Computed values

- amorphous InGaZnO4 (cooled at 270 K/ps), In atom (bonded to 5 O; to 6 O without the defect; 2.79 Å from the defect) at an O vacancy holding one H (charge +1; as H on metal; the missing O was bonded to 2 In, 1 Ga and 1 Zn; nearest metals In at 2.0 Å, Zn at 2.2 Å, In at 2.8 Å, Ga at 3.3 Å and Ga at 3.5 Å): LAK on r²SCAN geometries (remark: such values missed their lab check, which had only other elements; a learned potential made the glass; includes a lasting rearrangement of the glass) ¹¹⁵In NQCC (C_Q) -121 MHz